According to PET-OMAD-S (machine-learned potential), the (110) surface of Y3Zn2Ga (P4/mmm) (9.9 Å film) has a γ_surf of 1.03 J m⁻².
According to r2SCAN, the CaCoNiSi2(100) surface (I-4m2, tetragonal) (5.8-Å-thick slab) has a γ_surf of 1.65 J m⁻².
At the r2SCAN+SOC level, the Sc2Au3Ag(110) surface (P4mm, tetragonal) (7.4-Å-thick slab) (remark: doubtful: it includes the strain energy of another functional's geometry) shows a γ_surf of 1.21 J m⁻².
According to HSE12, the (010) surface of ZrMnP (Pnma) (7.2 Å film) (remark: doubtful: it includes the strain energy of another functional's geometry) has a γ_surf of 1.71 J m⁻².
According to HSE06, the (11-20) surface of SrMgPdAg (R3m) (11.5 Å film) (remark: doubtful: it includes the strain energy of another functional's geometry) has a γ_surf of 0.76 J m⁻².
In the lab, Al2O3 (phase not stated) shows a mean surface energy of 0.905 J/m² (face). At the LDA level, the theta-Al2O3(100) surface (5.7-Å-thick slab) (remark: doubtful: it includes the strain energy of another functional's geometry) shows a γ_surf of 0.91 J m⁻².
According to r2SCAN, the MnFeSi(10-10) surface (P-62m, hexagonal) (10.9-Å-thick slab) has a γ_surf of 2.27 J m⁻².
According to r2SCAN, the Mg2GeSiN4(110) surface (Pmn2_1, orthorhombic) (8.4-Å-thick slab) has a γ_surf of 1.71 J m⁻².
According to HSE06, the ZrPtSi(10-10) surface (P6_3mc, hexagonal) (10.9-Å-thick slab) (remark: doubtful: it includes the strain energy of another functional's geometry) has a γ_surf of 2.11 J m⁻².
According to r2SCAN, the SrLa7(100) surface (Immm, orthorhombic) (5.5-Å-thick slab) has a γ_surf of 0.76 J m⁻².
At the r2SCAN+D3(BJ) level, the Ta3O7F(010) surface (Cmmm, orthorhombic) (5.3-Å-thick slab) shows a γ_surf of 1.71 J m⁻².
According to r2SCAN, the Cs2IrCl4Br2(100) surface (I4/mmm, tetragonal) (11.1-Å-thick slab) has a γ_surf of 0.13 J m⁻².